Calculated properties

r²SCAN-D4/SMD//B3LYP-D4 run on Si-Si bond cleavage in SiH2(OH)-SiF3 (a cluster model of silicon) by OH⁻ in aqueous solution, extra explicit waters: 3, etchant: 1 M, mechanism: associative (remark: this method missed its lab check) finished: free energy of the product complex with respect to the isolated reactants at 25 °C = -113.8 kJ/mol
DLPNO-CCSD(T)/CBS//B3LYP-D4 plus ωB97M-V/SMD solvation run on H3PO4-assisted hydrolysis of the Si–O bond in the SiO2 cluster model SiF3-OSiH3 in aqueous solution, extra explicit waters: 3, etchant: 1 M, mechanism: associative (remark: this method missed its lab check) finished: free energy of the product complex with respect to the isolated reactants at 25 °C = 46.2 kJ/mol
PBE0-D3(BJ)/SMD//B3LYP-D4 run on the aqueous cleavage of the Ge-Si bond of GeH(OH)2-SiH3 (a cluster model of SiGe) by F⁻, 3 further explicit waters, etchant at 1 mol/L, associative path (remark: this method missed its lab check) finished: free energy of the product complex with respect to the isolated reactants at 25 °C = 16.9 kJ/mol
PBE0-D3(BJ)/SMD//B3LYP-D4 run on Ge–Si bond cleavage in Ge(SiH3)(OH)2-SiH3 (a cluster model of SiGe) by F⁻ in aqueous solution, extra explicit waters: 4, etchant: 1 M, mechanism: associative (remark: this method missed its lab check) finished: free energy of the product complex with respect to the isolated reactants at 25 °C = 16.6 kJ/mol